Computed values

- lithium hydroxide, V_{H} (q = 0) defect in a sheet, 24-atom cell: HSE06@PBE computed occupied-unoccupied gap 3.491 eV, total magnetic moment per cell 1 μ_B, highest spin moment of any atom 0.486 μ_B
- cubic In4N3P (P-43m, No. 215): LDA computed occupied-unoccupied gap 0.000 eV
- trigonal Sn3Ge4Si5 (P3m1, No. 156), V_{Si} (q = 0) defect (site 1 of 5), 36-atom cell: RPBE computed occupied-unoccupied gap 0.000 eV
- monoclinic ordered Si1.5Ge1.5N4 (Pm, No. 6), C_{N} defect (site 5 of 8), 6.25% C: PBE0@PBE computed occupied-unoccupied gap 2.564 eV, total magnetic moment per cell 1 μ_B, highest spin moment of any atom 0.228 μ_B
- trigonal Ga8Te4Se3S (P3m1, No. 156), Zn_{Ga} defect (site 7 of 8), 12.5% Zn: PBE+D3 computed occupied-unoccupied gap 0.000 eV
- trigonal calcium digermanide (P-3m1, No. 164), Cd_{Ca} defect, 1 in 9: rSCAN computed occupied-unoccupied gap 0.191 eV
- rhombohedral In4NP2As (R3m, No. 160), P_{N} (q = 0) defect, 32-atom cell: PBE computed occupied-unoccupied gap 0.000 eV
- trigonal Sn2PbSSe2 (P3m1, No. 156): PBEsol computed occupied-unoccupied gap 0.040 eV
- orthorhombic ordered Ta0.5Nb0.5Sb (Imm2, No. 44), Se_{Sb} defect (next to 4 Nb and 2 Ta), 10% Se: PBEsol computed occupied-unoccupied gap 0.000 eV
- rhombohedral CdPbTe2 (R-3m, No. 166), Bi_{Te} defect, 1 in 14: PBEsol computed occupied-unoccupied gap 0.000 eV
- orthorhombic ordered InP0.25As0.75 (Amm2, No. 38), Pb_{In} defect (next to 2 As and 2 P), 25% Pb: revPBE+D3(BJ) computed occupied-unoccupied gap 0.000 eV
- monoclinic BiSb3Se6 (Cm, No. 8): HSE06@PBE computed occupied-unoccupied gap 0.040 eV
- rhombohedral ordered AlP0.4As0.6 (R3m, No. 160), V_{P} (q = 0) defect (site 1 of 2), 40-atom cell: PBE (remark: doubtful: the moment doesn't fit the electron count, so bands are partly filled on this k-mesh) computed occupied-unoccupied gap 0.000 eV, computed maximum gap around the Fermi energy 0.222 eV
- hexagonal ordered W0.75Mo0.25S2 (P-6m2, No. 187), Sc_{Mo} defect, 1 in 4: r²SCAN+D3(BJ)-ATM (remark: doubtful: the moment doesn't fit the electron count, so bands are partly filled on this k-mesh) computed occupied-unoccupied gap 0.000 eV
- monoclinic AlLiK8P4 (C2/m, No. 12), Ge_{P} defect (8-fold site), 25% Ge: PBEsol computed occupied-unoccupied gap 0.000 eV
- Pb6SnSe7 (I4/mmm), neutral Se vacancy (site 2 of 4), 28-atom cell: PBE computed occupied-unoccupied gap 0.000 eV